First-principles data

We ran r²SCANh on AgTbTe2 [P-421m, no. 113] and found that its static k value is 17.2.